Computed values

| compound | symmetry | case | theory | remark | result | experiment |
|---|---|---|---|---|---|---|
| monoclinic Ta<sub>2</sub>TiBaO<sub>8</sub> | C2/m | - | MS0 | - | calculated band-gap energy 3.59 eV | - |
| tetragonal InAg<sub>8</sub> | I4/mmm | - | LDA | doubtful: it includes the strain energy of another functional's geometry | E<sub>f</sub> -0.01 eV/atom | - |
| tetragonal ordered Ba<sub>0.25</sub>Sr<sub>0.75</sub>S | P4/mmm | - | DD-r2SCANH | - | calculated minimum direct band gap 4.106 eV | - |
| BaSrCa2P2O | I4mm | -1% [001] uniaxial strain | TM | - | mean atomic volume 24.3 Å³/atom | - |
| monoclinic ordered AgInZrTe<sub>2.5</sub>Se<sub>0.5</sub> | Pm | - | r2SCAN | - | average distance from Te to its 3 nearest neighbors 2.912 Å; average distance from Se to its 3 nearest neighbors 2.681 Å | - |
| CsRbBr2F2 | I4mm | - | r2SCAN | - | unit-cell parameter a 4.179 Å; length of lattice vector c 19.90 Å; crystal density 3.978 g/cc; ⟨d<sub>NN</sub>⟩ 2.574 Å; average distance from Cs to its 5 nearest neighbors 2.976 Å | - |
| V2ZrS5Te | P3m1 | - | LDA | doubtful: it includes the strain energy of another functional's geometry | E<sub>f</sub> -1.00 eV/atom | - |
| YTi2InC | P4/mmm | - | r2SCAN | - | mean atomic volume 17.9 Å³/atom | - |
| Rb2AcYTeS3 | Pm | - | PBEsol | - | low-frequency dielectric constant 13.7 | - |
| tetragonal Pd<sub>2</sub>NiTi | P4/mmm | - | PBEsol | - | E<sub>f</sub> -0.59 eV/atom | - |
| Ca2MnNi2 | C2/m | - | PBEsol+DMFT | - | calculated band-gap energy 0.00 eV | - |
| monoclinic Sc<sub>2</sub>LaH<sub>3</sub>At<sub>6</sub> | Cm | - | HSE06+D3(BJ) | - | lowest q = 0 optical phonon frequency ν<sub>opt</sub> (minus sign if imaginary) 56.07 1/cm | - |
| AuCuInGaTe4 | I-4 | - | r2SCAN | - | E<sub>f</sub> -0.32 eV/atom | - |
| Cu3Au-type Cu<sub>3</sub>Pt | - | - | r2SCAN | - | unit-cell parameter a 3.684 Å; crystal density 12.81 g/cc; ⟨d<sub>NN</sub>⟩ 2.605 Å; shortest center-to-vertex distance in the Cu coordination polyhedron 2.605 Å; largest Cu–ligand distance in the first coordination shell 2.605 Å | a = 3.68 Å (cP4) |
| tetragonal Zn<sub>2</sub>PdY<sub>3</sub> | P4/mmm | - | PBEsol | - | N(E) within ~0.2 eV of E<sub>F</sub> 0.690 states/eV per atom; Voigt–Reuss–Hill shear modulus 37.47 GPa; VRH Young's modulus 96.63 GPa; second-order elastic constant C<sub>11</sub> 120.0 GPa; second-order elastic constant C<sub>12</sub> 57.64 GPa; second-order elastic constant C<sub>13</sub> 56.11 GPa | - |
| orthorhombic Ga<sub>2</sub>Zn<sub>2</sub>Y | Fmmm | - | r2SCAN+rVV10 | - | N(E) within ~0.4 eV of E<sub>F</sub> 0.232 states/eV per atom | - |
| trigonal GeZr<sub>2</sub>S<sub>3</sub>Se<sub>3</sub> | P3m1 | +0.75% biaxial strain in the (10-10) plane | rVV10 | - | lowest q = 0 optical phonon frequency ν<sub>opt</sub> (minus sign if imaginary) 19.80 1/cm | - |
| monoclinic Ga<sub>2</sub>Fr<sub>2</sub>As<sub>2</sub>O | C2/m | - | r2SCAN | without LO-TO splitting | top zone-centre optical mode 633 1/cm | - |
| tetragonal Cu<sub>2</sub>AuMg | I-4m2 | - | rSCAN | - | E<sub>f</sub> -0.22 eV/atom | - |
| trigonal MoTa<sub>2</sub>Se<sub>4</sub>Te<sub>2</sub> | P3m1 | -2.4% uniaxial strain along [11-20] | LDA | - | calculated band-gap energy 0.00 eV | - |
| hexagonal Pd<sub>5</sub>Pt | P-6m2 | - | PET-OMat-S (machine-learned potential) | without LO-TO splitting | top zone-centre optical mode 201 1/cm | - |
| monoclinic Ca<sub>6</sub>Se<sub>3</sub>S<sub>2</sub> | C2/m | - | PBEsol | - | mean atomic volume 25.9 Å³/atom | - |
| orthorhombic TiYLa<sub>2</sub> | Pmmm | - | rev-vdW-DF2 | - | E<sub>f</sub> 0.19 eV/atom | - |
| rhombohedral InY<sub>2</sub>P | R-3m | - | SevenNet-l3i5 (machine-learned potential) | - | mean atomic volume 26.0 Å³/atom | - |
| MgAg2GeSSe3 | Cm | on the lattice of MgAg2SiSSe3 | PBEsol | - | calculated minimum direct band gap 0.293 eV | - |
| monoclinic Zr<sub>2</sub>GeSi<sub>2</sub> | C2/c | - | PET-OMat-S (machine-learned potential) | - | mean atomic volume 17.6 Å³/atom | - |
| trigonal AlGa<sub>2</sub>NP<sub>2</sub> | P3m1 | +3% biaxial strain in the (0001) plane | PET-OMAD-S+D3(BJ) (machine-learned potential) | - | mean atomic volume 17.3 Å³/atom | - |
| tetragonal silver aluminum diselenide (AgAlSe<sub>2</sub>) | P-4m2 | +0.75% biaxial strain in the (001) plane | PBEsol | - | lowest q = 0 optical phonon frequency ν<sub>opt</sub> (minus sign if imaginary) 45.09 1/cm; mean κ<sub>lat</sub> (T = 300 K) 1.899 W/mK; κ<sub>lat</sub> ⊥ c at 300 K 2.223 W/mK; c-axis κ<sub>lat</sub> at 300 K 1.252 W/mK; isotopically pure lattice thermal conductivity κ<sub>pure</sub> at 300 K, averaged over x, y and z 1.909 W/mK | - |
| rhombohedral SnZnSc<sub>2</sub>O<sub>6</sub> | R3 | - | PBEsol | without LO-TO splitting | top zone-centre optical mode 633 1/cm | - |
| MgSc2Zn | Fm-3m | - | HSE06 | - | lowest q = 0 optical phonon frequency ν<sub>opt</sub> (minus sign if imaginary) 132.7 1/cm | - |
| tetragonal ordered CdS<sub>0.5</sub>Se<sub>0.25</sub>Te<sub>0.25</sub> | I-4m2 | at 1.5 GPa | r2SCAN | - | mean atomic volume 22.5 Å³/atom | - |
| tetragonal ZnFeZr<sub>2</sub> | P4/mmm | - | r2SCAN | - | mean atomic volume 17.6 Å³/atom | - |